Calculated properties

Task: estimate the PBEsol result for a W atom occupying a Nb lattice site in Nb3Ga2C (P4_132, #213) (1/12 substitution).
Answer: substitution energy 1.09 eV

Task: estimate the r²SCAN result for a Bi atom occupying a Zr lattice site (13-fold site) in Zr6ZnN (P-1, #2) (1/18 substitution).
Answer: substitution energy 0.12 eV

Task: estimate the r²SCAN result for a Sr atom occupying a La lattice site (site 1 of 2) in CaLa5S8 (I-4, #82) (1/10 substitution).
Answer: substitution energy -0.26 eV

Q: What does HSE06 give for Bi substituting for Sb in Mg2RhNiSb2 (C2/c) (1 in 8)?
A: The substitution energy is 0.62 eV.

Q: What does LDA give for a Si atom occupying an As lattice site in LiSeAsS (Cm, #8) (1/8 substitution) (remark: doubtful: it includes the strain energy of another functional's geometry)?
A: The substitution energy is -0.36 eV.

Task: estimate the MACE-MPA-0 (machine-learned potential) result for an Ag atom occupying a Ga lattice site in wolframite-type gallium tantalate (1/4 substitution).
Answer: substitution energy 5.68 eV

Task: estimate the PBEsol result for a Mo atom occupying a Ti lattice site in Ti2Nb3Ge3 (P6_3/mcm, #193) (1/8 substitution).
Answer: substitution energy 0.72 eV

Q: What does PET-MAD-S 1.6 (machine-learned potential) give for a La atom occupying an Y lattice site (15-fold site) in Y5Sb3 (P6_3/mcm, #193) (1/20 substitution)?
A: The substitution energy is 0.14 eV.

Task: estimate the r²SCAN result for a P atom occupying a Se lattice site in AgZn2GaSe4 (I-42m, #121) (1/16 substitution).
Answer: substitution energy 1.70 eV

Q: What does r²SCAN give for a P atom occupying a Se lattice site in AgIn5S4Se4 (P-42m, #111) (1/8 substitution)?
A: The substitution energy is 1.73 eV.

Q: What does r²SCAN give for a Ta atom occupying a Cu lattice site in delafossite ScCuO2 (R-3m, #166) (1/7 substitution)?
A: The substitution energy is 1.14 eV.

Task: estimate the mBEEF result for a Ca atom occupying a K lattice site in KAuCdSe2 (P-1, #2) (1/6 substitution) (remark: doubtful: it includes the strain energy of another functional's geometry).
Answer: substitution energy 0.34 eV